DFT results

formula	system	method	remark	q (stable for all E_F in the 4H-SiC gap) [e]
interstitial O near the interface of SiO2 on the polar faces of 4H-SiC (model 3)	1.0 Å into the amorphous SiO2 from interface 1, the Si face, (0001), of 4H-SiC against SiO2, bonded to 2 Si at charge 0, bonded to 2 Si at charge -2	HISS	one site in one model; shallow levels aren't counted; the defect moves or rebonds away from this site	0.00